With DFT (PBEsol), we obtain for Mg3Y2LuIr2Au (No. 38) an enthalpy of formation of -0.65 eV/atom.
Calculations on CoPt3Al4 (No. 146) with EAM (force field) yield a volume per atom of 14.8 Å3/atom.
Calculations on a NaAuSe2(010) slab (No. 14) (film 8.4 angstroms in thickness) with HSE06 hybrid DFT yield a calculated bandgap of 0.80 eV.
Calculations on Sr2IrBiO6 (No. 2) with MACE-MPA-0 (machine-learned potential) (remark: not the ground state; doubtful) yield a Hill shear modulus of 31.60 GPa, an E_VRH of 86.93 GPa, a maximum phonon frequency at Γ (simulation cell) of 567.8 1/cm, a Poisson's ratio (Hill) of 0.376, a longitudinal acoustic velocity (polycrystalline average) of 4.572 km s⁻¹ and a transverse elastic wave velocity in the polycrystal of 2.040 km s⁻¹.
Calculations on niobium replacing tin (Nb_Sn) in ZrSnS3Se (No. 44) (1 of 4 replaced) with DFT-LDA (remark: doubtful: it includes the strain energy of another functional's geometry) yield a ΔE_sub of -2.25 eV.
With r2SCAN+rVV10, we obtain for gallium replacing germanium (Ga_Ge) in SrAl2Ge2O8 (No. 147) (x_Ga = 12.5%) a net μ_spin per cell of 1 μB and a largest atomic spin magnetic moment of 0.651 μB.
Calculations on Nb2WSiGe (No. 26) with HSE06 hybrid DFT yield a volume per atom of 15.6 Å3/atom.
With r2SCAN meta-GGA, we obtain for a LaIrGe2Si(100) slab (No. 107) (film 8.8 angstroms in thickness) a surface energy γ of 1.14 J m⁻².
Calculations on a neutral Ag-on-Rh antisite in Ba8Rh3Ag (R-3m) (24-atom cell, from the pure elements) with r2SCAN+SOC (remark: doubtful: it includes the strain energy of another functional's geometry) yield an E_f of 0.09 eV.
Calculations on an isolated sheet of SnS2 (tin disulfide) (No. 166) (2 monolayers) with TASK yield an ionization energy of 7.27 eV. Experiment gives SnS2 (P-3m1) an ionisation energy of 6.44 eV (single crystal, 300 K, slight surface contamination, possible band bending, XPS).
Calculations on a ScGeTe(100) slab (No. 129) (film 13.4 angstroms in thickness) with DFT (PBEsol) yield a work function of 4.37 eV.
Calculations on a CaRuRhAs2(100) slab (No. 119) (film 4.1 angstroms in thickness) with r2SCAN meta-GGA yield a mean nearest-neighbour (NN) spacing of 2.506 Å, a film thickness t from the outermost nuclear positions of 3.560 Å and a minimum interatomic distance of 2.351 Å.
With DFT (PBEsol), we obtain for silicon replacing aluminum (Si_Al) (site 2 of 3) in orthorhombic MnAl6 (x_Si = 8.33%) a DOS within ~0.4 eV of E_F of 0.352 states/eV per atom.
Calculations on the neutral hafnium vacancy (V_Hf) (next to 6 S) in a sheet of Hf2SnS5Se (27-atom simulation cell) with r2SCAN meta-GGA yield a calculated width of the largest electronic gap close to E_F of 1.315 eV and a calculated ε(lowest unoccupied) − ε(highest occupied) of 1.315 eV.
Calculations on lithium replacing vanadium (Li_V) in AlB2-type vanadium diboride (1 of 8 replaced) with DFT (PBEsol) yield a DOS within ~0.4 eV of E_F of 0.321 states/eV per atom.
Calculations on iron replacing magnesium (Fe_Mg) in MgAl2O4 (magnesium aluminate) (No. 141) (1 of 4 replaced) with HSE06 hybrid DFT yield a lattice parameter along the a axis of 5.739 Å, a cell length c of 8.057 Å, a ⟨d_NN⟩ (dopant site, 4-fold coordination) of 1.971 Å and a ΔV/V (per-atom volumes) of 0.654 %.
Calculations on tin replacing silicon (Sn_Si) in Y2Fe2CSi2 (No. 12) (1 of 8 replaced) with r2SCAN meta-GGA yield a DOS within ~0.4 eV of E_F of 0.454 states/eV per atom.
Calculations on a ZnInPS(11-20) slab (No. 160) (film 16.0 angstroms in thickness) with vdW-DF2 (remark: doubtful: it includes the strain energy of another functional's geometry) yield a surface energy γ of 0.49 J m⁻².
With PET-MAD-S 1.6 (machine-learned potential), we obtain for PbCd3Se4 (No. 8) an enthalpy of formation of -0.67 eV/atom.
With r2SCAN meta-GGA, we obtain for Ta4GaAlC2 (No. 38) a calculated bandgap of 0.00 eV.
With r2SCAN+SOC, we obtain for the (100) surface of BaMg2AuAg (I4mm) (8.9 Å film) a work function of 3.24 eV.
Calculations on a PbCd3Se2Te2(010) slab (No. 38) (film 10.1 angstroms in thickness) with HSE06 hybrid DFT yield an ionization energy of 5.56 eV.
Calculations on a neutral arsenic-on-phosphorus antisite (As_P) (site 2 of 4) in ordered GaP0.5As0.5 (No. 1) (32-atom simulation cell) with r2SCAN meta-GGA yield an average outward relaxation of the first-neighbor shell around the defect of 0.059 Å and a maximum host-atom displacement of 0.066 Å.
Calculations on La2Co2GeSi (P4mm) with MACE-MPA-0 (machine-learned potential) yield a Hill shear modulus of 32.28 GPa, an E_VRH of 79.96 GPa, an elastic stiffness coefficient c11 of 127.9 GPa, an elastic stiffness coefficient c12 of 29.78 GPa, an elastic stiffness coefficient c13 of 27.97 GPa and an elastic stiffness coefficient c33 of 60.49 GPa.
With DFT (PBEsol), we obtain for the neutral zinc vacancy (V_Zn) (next to 4 Ag, 2 La and 6 Zn) in LaAg5Zn7 (No. 5) (supercell size: 26 atoms, reference: pure elements) an E_f of 0.72 eV.
Calculations on sulfur replacing nitrogen (S_N) in Ti3CAsN (No. 164) (1 of 8 replaced) with rev-vdW-DF2 yield a DOS within ~0.4 eV of E_F of 0.431 states/eV per atom.
With optB86b-vdW, we obtain for zinc replacing titanium (Zn_Ti) in cubic Laves phase TiCo2 (1 of 8 replaced) (remark: doubtful: it includes the strain energy of another functional's geometry) a ΔE_sub of 0.92 eV.
Calculations on the (010) surface of TiCo3Al2 (Cmmm) (12.2 Å film) with BEEF-vdW yield a DOS within ~0.2 eV of E_F of 0.641 states/eV per atom, a spin polarization ratio near the Fermi energy of 15.53 % and a largest atomic spin magnetic moment of 0.275 μB.
Calculations on a TaAlSi(0001) slab (No. 153) (film 13.5 angstroms in thickness) with rev-vdW-DF2 yield a DOS within ~0.2 eV of E_F of 0.507 states/eV per atom.
Calculations on zirconium replacing silver (Zr_Ag) in delafossite silver indium oxide (1 of 16 replaced) with HSE06 hybrid DFT yield a calculated width of the largest electronic gap close to E_F of 1.159 eV and a calculated ε(lowest unoccupied) − ε(highest occupied) of 0.000 eV. Experimentally, undoped AgInO2 (α, delafossite, R-3m) has a band gap of 1.92 eV.
Calculations on a PbAl2ZrO6(11-20) slab (No. 164) (film 6.9 angstroms in thickness) with HISS+SOC yield a calculated bandgap of 3.21 eV.
With r2SCAN meta-GGA, we obtain for a neutral Ga-on-In antisite (site 3 of 3) in In3Ga2Al3As8 (Cm) (48-atom cell) an average outward relaxation of the first-neighbor shell around the defect of -0.142 Å and a maximum host-atom displacement of 0.162 Å.